DFT results

r²SCAN run on SrSi7P10 in P1, no. 1, at 600 K finished: Λ_median of heat-carrying phonons = 2.8 nm, median v_g of heat-carrying phonons = 1.9 km/s, median heat-carrier lifetime = 1.9 ps
r2SCAN+U run on UMoO5 in Pcca, no. 54, at 600 K finished: Λ_median of heat-carrying phonons = 9.9 nm, median v_g of heat-carrying phonons = 2.7 km/s, median heat-carrier lifetime = 2.9 ps